* GaAl3P4 (space group P-43m), Cr on Ga's site, an ordered alloy: DD-RSH-CAM (remark: this method missed its lab check on levels) ZPL (e⁻ capture at q = 0) 1.39 eV, Franck–Condon shift for electron capture at charge 0 0.25 eV, mean phonon energy of the q → q − 1 electron-capture transition with q = 0 41 meV, Huang–Rhys factor (lower bound) for electron capture in the 0 charge state 6.0, classical energy barrier to non-radiative electron capture by the defect in charge state 0 1.30 eV, peak photon energy emitted if electron capture by the 0 charge state is radiative 1.14 eV
* cubic ordered Mg0.25Zn0.75Se (space group P-43m, no. 215), Si_Se center, an ordered alloy: r2SCAN with HSE06 band edges ZPL energy for hole capture by the -1 charge state 1.35 eV, relaxation energy for hole capture in charge state -1 0.37 eV, average vibrational quantum for hole capture by a center of charge -1 25 meV, lower bound on the electron–phonon coupling strength (Huang–Rhys S) for hole capture at defect charge -1 14.6, classical barrier ΔE_b for non-radiative hole capture in the -1 charge state 0.67 eV, free-to-bound emission linewidth at 300 K (hole capture in charge state -1) 0.34 eV
* rutile titanium dioxide (space group P4_2/mnm, no. 136), Re_Ti center: DFT-HSE06 ZPL energy for hole capture by the +2 charge state 2.00 eV, relaxation energy for hole capture in charge state +2 1.02 eV, average vibrational quantum for hole capture by a center of charge +2 77 meV, lower bound on the electron–phonon coupling strength (Huang–Rhys S) for hole capture at defect charge +2 13.2, classical barrier ΔE_b for non-radiative hole capture in the +2 charge state 0.23 eV, E_em (radiative h⁺ capture, initial charge +2) 0.98 eV
* BiSbTe3 (space group P2/m), interstitial Ta, an ordered alloy: DD-RSH-CAM (remark: an unsure finite-size correction; a lower state may be missing; a charge may not be stable; this method missed its lab check on levels) ZPL energy for hole capture by the +2 charge state 0.26 eV, relaxation energy for hole capture in charge state +2 0.11 eV
* rhombohedral PZT 50/50 (space group R3m, no. 160), Pd_Zr center: DD-RSH-CAM ZPL energy for hole capture by the -3 charge state 2.54 eV, relaxation energy for hole capture in charge state -3 2.05 eV, average vibrational quantum for hole capture by a center of charge -3 24 meV, classical barrier ΔE_b for non-radiative hole capture in the -3 charge state 0.03 eV
* magnesium aluminate spinel (space group Fd-3m, no. 227), Be_Mg center: DD-RSH-CAM ZPL (e⁻ capture at q = +1) 7.15 eV, Franck–Condon shift for electron capture at charge +1 1.93 eV, mean phonon energy of the q → q − 1 electron-capture transition with q = +1 74 meV, Huang–Rhys factor (lower bound) for electron capture in the +1 charge state 26.0, classical energy barrier to non-radiative electron capture by the defect in charge state +1 3.52 eV, peak photon energy emitted if electron capture by the +1 charge state is radiative 5.21 eV
* cubic ordered In0.25Al0.75As (space group P-43m, no. 215), Hf_Al center, an ordered alloy: DFT-HSE06 (remark: this method missed its lab check on levels) ZPL energy for hole capture by the 0 charge state 1.64 eV, relaxation energy for hole capture in charge state 0 0.12 eV, E_em (radiative h⁺ capture, initial charge 0) 1.52 eV, free-to-bound emission linewidth at 300 K (hole capture in charge state 0) 0.19 eV
* tetragonal ordered Ga0.5Al0.5Sb (space group P-4m2, no. 115), Hf_Ga center, an ordered alloy: DFT-HSE06 (remark: this method missed its lab check on levels) ZPL energy for hole capture by the 0 charge state 0.79 eV, relaxation energy for hole capture in charge state 0 0.07 eV, E_em (radiative h⁺ capture, initial charge 0) 0.72 eV, free-to-bound emission linewidth at 300 K (hole capture in charge state 0) 0.14 eV
* ScAl7N8 (space group Cm), Ce on Al's site, an ordered alloy, on the 2a site with 4 N neighbours at a mean 1.91 Å: DD-RSH-CAM (remark: not checked against measurements) ZPL energy for hole capture by the 0 charge state 3.08 eV, relaxation energy for hole capture in charge state 0 0.89 eV, average vibrational quantum for hole capture by a center of charge 0 79 meV, lower bound on the electron–phonon coupling strength (Huang–Rhys S) for hole capture at defect charge 0 11.2, classical barrier ΔE_b for non-radiative hole capture in the 0 charge state 1.34 eV, E_em (radiative h⁺ capture, initial charge 0) 2.19 eV
* cubic ordered Ga0.75Al0.25P (space group P-43m, no. 215), Ta_Ga center, an ordered alloy: r2SCAN with HSE06 band edges ZPL (e⁻ capture at q = +1) 1.27 eV, Franck–Condon shift for electron capture at charge +1 0.11 eV, full width at half maximum of the emission band at 300 K for electron capture at charge +1 0.18 eV
* 2H-MoS2 (space group P63/mmc), Pt on Mo's site: DFT-HSE06 ZPL (e⁻ capture at q = 0) 0.72 eV, classical energy barrier to non-radiative electron capture by the defect in charge state 0 0.52 eV, peak photon energy emitted if electron capture by the 0 charge state is radiative 0.56 eV
* tetragonal ordered In0.5Al0.5P (space group P-4m2, no. 115), Re_Al center: r2SCAN with HSE06 band edges ZPL (e⁻ capture at q = +1) 1.49 eV, Franck–Condon shift for electron capture at charge +1 0.11 eV, full width at half maximum of the emission band at 300 K for electron capture at charge +1 0.18 eV
* cristobalite-like germanium diselenide (space group I-42d, no. 122), Pt_Ge center: DD-RSH-CAM (remark: a lower state may be missing) ZPL (e⁻ capture at q = 0) 1.72 eV, Franck–Condon shift for electron capture at charge 0 0.28 eV, mean phonon energy of the q → q − 1 electron-capture transition with q = 0 24 meV, Huang–Rhys factor (lower bound) for electron capture in the 0 charge state 11.8, classical energy barrier to non-radiative electron capture by the defect in charge state 0 1.85 eV, peak photon energy emitted if electron capture by the 0 charge state is radiative 1.44 eV
* α-molybdenum trioxide (space group Pnma, no. 62), Br_O center, on the 4c site with 1 Mo neighbours at a mean 1.67 Å: DD-RSH-CAM (remark: a lower state may be missing; the carriers may be the host's own; a charge may not be stable; this method missed its lab check on levels) ZPL energy for hole capture by the 0 charge state 2.91 eV, relaxation energy for hole capture in charge state 0 0.71 eV, average vibrational quantum for hole capture by a center of charge 0 83 meV, lower bound on the electron–phonon coupling strength (Huang–Rhys S) for hole capture at defect charge 0 8.5, classical barrier ΔE_b for non-radiative hole capture in the 0 charge state 1.72 eV, E_em (radiative h⁺ capture, initial charge 0) 2.20 eV
* cubic Zn₄SeS₃ (space group P4̄3m, cubic), Zn-site K, ordered alloy: DFT-HSE06 (remark: a lower state may be missing; a charge may not be stable; not checked against measurements) ZPL (e⁻ capture at q = 0) 2.56 eV, Franck–Condon shift for electron capture at charge 0 0.38 eV, mean phonon energy of the q → q − 1 electron-capture transition with q = 0 24 meV, classical energy barrier to non-radiative electron capture by the defect in charge state 0 3.09 eV, peak photon energy emitted if electron capture by the 0 charge state is radiative 2.18 eV, full width at half maximum of the emission band at 300 K for electron capture at charge 0 0.34 eV
* zinc-blende cadmium sulfide, Au_Cd center: DFT-HSE06 ZPL (e⁻ capture at q = 0) 1.19 eV, Franck–Condon shift for electron capture at charge 0 0.43 eV, mean phonon energy of the q → q − 1 electron-capture transition with q = 0 25 meV, classical energy barrier to non-radiative electron capture by the defect in charge state 0 0.35 eV, peak photon energy emitted if electron capture by the 0 charge state is radiative 0.77 eV, full width at half maximum of the emission band at 300 K for electron capture at charge 0 0.36 eV
* Dy2O3 (space group Ia-3), Co on Dy's site, on the 8a site with 6 O neighbours at a mean 2.28 Å: DD-RSH-CAM (remark: this method missed its lab check on levels) ZPL (e⁻ capture at q = 0) 3.62 eV, Franck–Condon shift for electron capture at charge 0 1.39 eV, mean phonon energy of the q → q − 1 electron-capture transition with q = 0 65 meV, Huang–Rhys factor (lower bound) for electron capture in the 0 charge state 21.5, classical energy barrier to non-radiative electron capture by the defect in charge state 0 0.90 eV, peak photon energy emitted if electron capture by the 0 charge state is radiative 2.24 eV
* zinc-blende ZnS (space group F-43m, no. 216), N_i center: r2SCAN with HSE06 band edges (remark: a lower state may be missing) ZPL (e⁻ capture at q = +1) 2.18 eV, Franck–Condon shift for electron capture at charge +1 0.61 eV, mean phonon energy of the q → q − 1 electron-capture transition with q = +1 61 meV, classical energy barrier to non-radiative electron capture by the defect in charge state +1 1.00 eV, full width at half maximum of the emission band at 300 K for electron capture at charge +1 0.50 eV
* monoclinic ordered In0.125Al0.875N (space group Cm, no. 8), Ir_In center, an ordered alloy: DD-RSH-CAM ZPL energy for hole capture by the 0 charge state 2.72 eV, relaxation energy for hole capture in charge state 0 0.68 eV, average vibrational quantum for hole capture by a center of charge 0 81 meV, lower bound on the electron–phonon coupling strength (Huang–Rhys S) for hole capture at defect charge 0 8.4, classical barrier ΔE_b for non-radiative hole capture in the 0 charge state 1.52 eV, E_em (radiative h⁺ capture, initial charge 0) 2.03 eV
* ceria (CeO2) (space group Fm-3m, no. 225), Pt_Ce center: r2SCAN with HSE06 band edges ZPL (e⁻ capture at q = -1) 1.95 eV, Franck–Condon shift for electron capture at charge -1 0.51 eV, mean phonon energy of the q → q − 1 electron-capture transition with q = -1 62 meV, Huang–Rhys factor (lower bound) for electron capture in the -1 charge state 8.3, classical energy barrier to non-radiative electron capture by the defect in charge state -1 1.01 eV, full width at half maximum of the emission band at 300 K for electron capture at charge -1 0.46 eV
* HfSiO4 (space group I41/amd), interstitial Mn: r2SCAN with HSE06 band edges (remark: a lower state may be missing) ZPL energy for hole capture by the +1 charge state 4.15 eV, relaxation energy for hole capture in charge state +1 0.97 eV, average vibrational quantum for hole capture by a center of charge +1 69 meV, lower bound on the electron–phonon coupling strength (Huang–Rhys S) for hole capture at defect charge +1 14.0, classical barrier ΔE_b for non-radiative hole capture in the +1 charge state 2.60 eV, free-to-bound emission linewidth at 300 K (hole capture in charge state +1) 0.66 eV
* ordered Hf0.5Zr0.5O2 (space group P2_1, no. 4), Ca_Hf center, an ordered alloy: r2SCAN with HSE06 band edges + a polaron self-interaction correction (remark: a charge may not be stable) ZPL (e⁻ capture at q = -1) 4.63 eV, Franck–Condon shift for electron capture at charge -1 1.11 eV, mean phonon energy of the q → q − 1 electron-capture transition with q = -1 54 meV, Huang–Rhys factor (lower bound) for electron capture in the -1 charge state 20.7, classical energy barrier to non-radiative electron capture by the defect in charge state -1 2.77 eV, full width at half maximum of the emission band at 300 K for electron capture at charge -1 0.65 eV
* zircon-type ZrSiO4, Pd_i center: DD-RSH-CAM (remark: a lower state may be missing; this method missed its lab check on levels) ZPL (e⁻ capture at q = +2) 4.73 eV, Franck–Condon shift for electron capture at charge +2 1.47 eV, mean phonon energy of the q → q − 1 electron-capture transition with q = +2 68 meV, Huang–Rhys factor (lower bound) for electron capture in the +2 charge state 21.4, classical energy barrier to non-radiative electron capture by the defect in charge state +2 1.82 eV, peak photon energy emitted if electron capture by the +2 charge state is radiative 3.27 eV
* α-calcium fluoride, Nb_Ca center: DD-RSH-CAM ZPL energy for hole capture by the +1 charge state 7.36 eV, relaxation energy for hole capture in charge state +1 2.21 eV, average vibrational quantum for hole capture by a center of charge +1 55 meV, lower bound on the electron–phonon coupling strength (Huang–Rhys S) for hole capture at defect charge +1 40.2, classical barrier ΔE_b for non-radiative hole capture in the +1 charge state 3.01 eV, E_em (radiative h⁺ capture, initial charge +1) 5.16 eV
* wurtzite BeO (space group P63mc), Er on Be's site: DFT-HSE06 (remark: the carriers may be the host's own; this method missed its lab check on levels) ZPL energy for hole capture by the 0 charge state 7.80 eV, relaxation energy for hole capture in charge state 0 1.12 eV, average vibrational quantum for hole capture by a center of charge 0 104 meV, lower bound on the electron–phonon coupling strength (Huang–Rhys S) for hole capture at defect charge 0 10.7, classical barrier ΔE_b for non-radiative hole capture in the 0 charge state 10.01 eV, E_em (radiative h⁺ capture, initial charge 0) 6.68 eV
* tetragonal lead titanate (space group P4mm, no. 99), vanadium replacing Ti: DFT-HSE06 (remark: this method missed its lab check on levels) ZPL (e⁻ capture at q = +1) 2.07 eV, Franck–Condon shift for electron capture at charge +1 0.92 eV, mean phonon energy of the q → q − 1 electron-capture transition with q = +1 84 meV, Huang–Rhys factor (lower bound) for electron capture in the +1 charge state 10.9, classical energy barrier to non-radiative electron capture by the defect in charge state +1 0.36 eV, peak photon energy emitted if electron capture by the +1 charge state is radiative 1.15 eV
* tetragonal zinc orthostannate (space group P4_122, no. 91), Re_Zn center, on the 4a site with 6 O neighbours at a mean 2.13 Å: DD-RSH-CAM ZPL (e⁻ capture at q = +3) 2.92 eV, Franck–Condon shift for electron capture at charge +3 1.17 eV, mean phonon energy of the q → q − 1 electron-capture transition with q = +3 76 meV, Huang–Rhys factor (lower bound) for electron capture in the +3 charge state 15.4, classical energy barrier to non-radiative electron capture by the defect in charge state +3 0.66 eV, peak photon energy emitted if electron capture by the +3 charge state is radiative 1.75 eV
* monoclinic ordered Ga0.125Al0.875N (space group Cm, no. 8), K_Ga center, an ordered alloy: DFT-HSE06 ZPL (e⁻ capture at q = -1) 3.05 eV, Franck–Condon shift for electron capture at charge -1 0.91 eV, mean phonon energy of the q → q − 1 electron-capture transition with q = -1 73 meV, Huang–Rhys factor (lower bound) for electron capture in the -1 charge state 12.4, classical energy barrier to non-radiative electron capture by the defect in charge state -1 1.27 eV, peak photon energy emitted if electron capture by the -1 charge state is radiative 2.14 eV
* cubic ordered In0.25Al0.75P (space group P-43m, no. 215), Cr_Al center, an ordered alloy: r2SCAN with HSE06 band edges (remark: this method missed its lab check on levels) ZPL energy for hole capture by the -1 charge state 1.54 eV, relaxation energy for hole capture in charge state -1 0.18 eV, average vibrational quantum for hole capture by a center of charge -1 36 meV, lower bound on the electron–phonon coupling strength (Huang–Rhys S) for hole capture at defect charge -1 5.1, classical barrier ΔE_b for non-radiative hole capture in the -1 charge state 2.55 eV, free-to-bound emission linewidth at 300 K (hole capture in charge state -1) 0.24 eV
* rutile germanium dioxide (space group P4_2/mnm, no. 136), Mn_Ge center: DD-RSH-CAM (remark: this method missed its lab check on levels) ZPL (e⁻ capture at q = 0) 2.66 eV, Franck–Condon shift for electron capture at charge 0 1.29 eV, mean phonon energy of the q → q − 1 electron-capture transition with q = 0 94 meV, Huang–Rhys factor (lower bound) for electron capture in the 0 charge state 13.7, classical energy barrier to non-radiative electron capture by the defect in charge state 0 0.37 eV, peak photon energy emitted if electron capture by the 0 charge state is radiative 1.38 eV
* Ge4SeS3 (space group P-1), interstitial Ta, an ordered alloy: DD-RSH-CAM (remark: a lower state may be missing; this method missed its lab check on levels) ZPL energy for hole capture by the +2 charge state 0.86 eV, relaxation energy for hole capture in charge state +2 0.26 eV, average vibrational quantum for hole capture by a center of charge +2 26 meV, lower bound on the electron–phonon coupling strength (Huang–Rhys S) for hole capture at defect charge +2 10.2, classical barrier ΔE_b for non-radiative hole capture in the +2 charge state 0.34 eV, E_em (radiative h⁺ capture, initial charge +2) 0.60 eV
* ferroelectric LiNbO3 (space group R3c), Re on Li's site: r2SCAN with HSE06 band edges (remark: a charge may not be stable) ZPL energy for hole capture by the +3 charge state 2.53 eV, relaxation energy for hole capture in charge state +3 1.04 eV, average vibrational quantum for hole capture by a center of charge +3 72 meV, lower bound on the electron–phonon coupling strength (Huang–Rhys S) for hole capture at defect charge +3 14.5, classical barrier ΔE_b for non-radiative hole capture in the +3 charge state 0.53 eV, free-to-bound emission linewidth at 300 K (hole capture in charge state +3) 0.69 eV